Simulation summary

- clean (100) surface of silicon with p(2×2) ordering of buckled dimers, surface Si atom (bonded to 3 Si, and to C of the adsorbate; 0.4 Å below the adsorbate-free surface's top heavy atom; one of 2 alike) beside intact adsorbed C2H2, adsorption density 0.85 nm⁻²: PBEsol ΔSCF on r²SCAN+rVV10 geometries Si 2p3/2 binding energy (referenced to the vacuum level of the adsorbate-free surface, calibrated to one measured line) 104.22 eV, Si 2p3/2 core-level shift with respect to the substrate line -0.12 eV
- α-cristobalite SiO2(101) with 4.9 single silanols per nm², Si atom (in C3H9Si; bonded to 3 C, and to O of the surface) of the adsorbed product of the step O-H* + SiMe3Cl → O-SiMe3* + HCl, coverage 0.61 per nm²: HSE06 ΔSCF on r²SCAN+rVV10 geometries (remark: its lab check passed, but had no case like this; the product may have lower forms) Si 2p3/2 binding energy (referenced to the vacuum level of the adsorbate-free surface, calibrated to one measured line) 106.45 eV, Si 2p3/2 core-level shift with respect to the substrate line -2.24 eV
- NH<sub>2</sub>/NH-terminated a-Si<sub>3</sub>N<sub>4</sub> (4.3 NH<sub>2</sub> nm⁻², 4.3 NH nm⁻²), surface Si atom (bonded to 3 N, and to F of the adsorbate; 2.4 Å below the adsorbate-free surface's top heavy atom) beside reacted NF3 (split into N2 (with N from the slab, with no bond to the surface), 2 × F (on Si) and HF (with H from the slab, with no bond to the surface)), adsorption density 0.86 nm⁻²: HSE06 ΔSCF on r²SCAN+rVV10 geometries (remark: its lab check passed, but had no case like this; one small patch, and a learned potential made the glass; the surface is metastable, as it has a lower form; other products may be lower) Si 2p3/2 binding energy (referenced to the vacuum level of the adsorbate-free surface, calibrated to one measured line) 105.80 eV, Si 2p3/2 core-level shift with respect to the substrate line 0.53 eV
- clean (010) face of orthorhombic NiSi (Pnma, shortest axis b), surface Si atom (bonded to 4 Ni and Si, and to B of the adsorbate; 0.1 Å above the adsorbate-free surface's top heavy atom) beside reacted BF3 (split into BF2 (on Si) and F (on Si)), adsorption density 0.89 nm⁻²: RPBE ΔSCF on r²SCAN+rVV10 geometries (remark: its lab check passed, but had no case like this; the thin slab distorts; the surface is metastable, as it has a lower form; other products may be lower) binding energy E<sub>b</sub> of the silicon 2p3/2 level with respect to the Fermi energy after calibration to one experimental line 99.06 eV, Si 2p3/2 core-level shift with respect to the substrate line -0.62 eV
- (111)-oriented CoSi<sub>2</sub> with a bare surface ending in the atomic planes Si, Co, Si, Si atom (in SiH2; bonded to 2 H, and to Co and 2 Si of the surface) of reacted SiH2I2 (split into SiH2 (on Co and Si) and 2 × I (on Co and Si)), adsorption density 0.91 nm⁻²: r²SCAN ΔSCF on r²SCAN+rVV10 geometries (remark: its lab check passed, but had no case like this; other products may be lower) binding energy E<sub>b</sub> of the silicon 2p3/2 level with respect to the Fermi energy after calibration to one experimental line 99.42 eV, Si 2p3/2 core-level shift with respect to the substrate line 0.03 eV, initial-state part of BE(Si 2p3/2) − BE(substrate Si 2p3/2) -0.09 eV, Si 2p3/2 XPS shift due to final-state effects, measured from the substrate's own peak 0.12 eV